Calculations on the aqueous cleavage of the Si-O bond of SiF2-O in the ring SiF2O(SiH2O) (a cluster model of strained SiO2) by F⁻ (3 extra explicit H2O, [etchant] = 1 M, associative pathway) with DLPNO-CCSD(T)/CBS//B3LYP-D4 plus ωB97M-V/SMD solvation (remark: this method missed its lab check; no saddle was found, so a constrained structure stands in for it; in ωB97M-V/SMD it lies below a neighboring minimum, so is no barrier from that side) yield a Gibbs energy of the first transition state relative to the separated reactants (Si-F forms, 25 °C) of 36.5 kJ/mol.
With LC-ωPBE-D3(BJ)/SMD//B3LYP-D4, we obtain for the reaction of the OH⁻ ion with Ge(SiH$_3$)F$_2$-H (a cluster model of SiGe) in water that breaks the Ge-H bond (3 extra explicit H2O, [etchant] = 1 M, associative pathway) (remark: this method missed its lab check; no saddle was found, so a constrained structure stands in for it) a Gibbs energy of the first transition state relative to the separated reactants (Ge-O forms and H transfer, 25 °C) of 35.7 kJ/mol and a Gibbs energy of the second transition state relative to the separated reactants (Ge-H breaks, 25 °C) of 88.3 kJ/mol.